Vacancy-assisted magnesium migration in TiB2 (titanium boride) (P6/mmm, no. 191) (replacing titanium, with a titanium-site vacancy as its partner) was studied in optB86b-vdW on r²SCAN geometries (remark: the same calculation in r2SCAN missed its lab check; may not be converged with the cell's size), where its Q at fixed vacancy concentration equals 5.79 eV.

Within RPBE on r²SCAN geometries, vacancy-assisted copper migration in IrSi (iridium silicide) (Pnma, no. 62) (replacing silicon, paired with a silicon vacancy, b the shortest and c the longest axis) (remark: the same calculation in r2SCAN missed its lab check) is found to have a Q at fixed vacancy concentration of 0.39 eV.

Sb migration by the vacancy mechanism in MoSi2 (I4/mmm) (on Si's site, paired with a vacancy of Si) was studied in optB86b-vdW on r²SCAN geometries (remark: the same calculation in r2SCAN missed its lab check; may not be converged with the cell's size), where its Q at fixed vacancy concentration equals -0.01 eV.

Within optB86b-vdW on r²SCAN geometries, vacancy-assisted silicon migration in MoC (molybdenum carbide) (P-6m2, no. 187) (replacing carbon, with a carbon-site vacancy as its partner) (remark: the same calculation in r2SCAN missed its lab check) is found to have a Q at fixed vacancy concentration of 2.22 eV.

Within DFT (r2SCAN), Cu migration by the vacancy mechanism in RhAl (Pm-3m) (on Rh's site, paired with a vacancy of Rh) (remark: this method missed its lab check; an upper bound) is found to have a Q at fixed vacancy concentration of 3.47 eV.

Vacancy-assisted zinc migration in NbN (niobium nitride) (P-6m2, no. 187) (replacing niobium, with a niobium-site vacancy as its partner) was studied in RPBE on r²SCAN geometries (remark: the same calculation in r2SCAN missed its lab check), where its Q at fixed vacancy concentration equals 1.73 eV.

Au migration by the vacancy mechanism in NbSi2 (P6222) (on Si's site, paired with a vacancy of Si) was studied in RPBE on r²SCAN geometries (remark: the same calculation in r2SCAN missed its lab check), where its Q at fixed vacancy concentration equals 0.61 eV.

Vacancy-assisted niobium migration in Ru-Ti compound RuTi (Pm-3m, no. 221) (replacing titanium, with a titanium-site vacancy as its partner) was studied in optB86b-vdW on r²SCAN geometries (remark: the same calculation in r2SCAN missed its lab check), where its Q at fixed vacancy concentration equals 2.80 eV.

Sn migration by the vacancy mechanism in Ni2Si (Pnma) (on Ni's site, paired with a vacancy of Ni, axes b < a < c) was studied in PBEsol on r²SCAN geometries (remark: the same calculation in r2SCAN missed its lab check; an upper bound), where its Q at fixed vacancy concentration equals 1.00 eV.

Within RPBE on r²SCAN geometries, Sn migration by the vacancy mechanism in IrAl (Pm-3m) (starting from Sn on Ir's site and a vacancy of Ir, whose lowest pair has Sn moved to Al's site) (remark: the same calculation in r2SCAN missed its lab check; may not be converged with the cell's size) is found to have a Q at fixed vacancy concentration of 3.51 eV.

Vacancy-assisted calcium migration in IrO2 (iridium oxide) (P42/mnm, no. 136) (replacing iridium, with an iridium-site vacancy as its partner) was studied in PBEsol on r²SCAN geometries (remark: the same calculation in r2SCAN missed its lab check; a structure wasn't relaxed in its final electronic state), where its Q at fixed vacancy concentration equals 4.48 eV.

Vacancy-assisted lanthanum migration in Cu-Al compound CuAl2 (I4/mcm, no. 140) (replacing aluminum, with an aluminum-site vacancy as its partner) was studied in RPBE on r²SCAN geometries (remark: the same calculation in r2SCAN missed its lab check; an upper bound), where its Q at fixed vacancy concentration equals 0.46 eV.